Compound & Symmetry & Case & Functional & Result \\
\hline
ordered Mg₀.₅Cd₀.₅Y₃Si₂ & P4/mmm, #123 & - & PBEsol & formation energy -0.46 eV/atom \\
ZrPt₂In & P4₂/mmc, #131 & - & HSE06 & density of states within about 0.4 eV of the Fermi level 0.464 states/eV per atom \\
Sc₃InGa₂Al₄P₁₀ & C2, #5 & - & HSE06 & volume 22.5 Å³/atom \\
tetragonal YC2 & I4/mmm & +2% uniaxial strain along [110] & TM & density of states within about 0.2 eV of the Fermi level 0.260 states/eV per atom; mean Fermi velocity 9.115 10⁵ m/s \\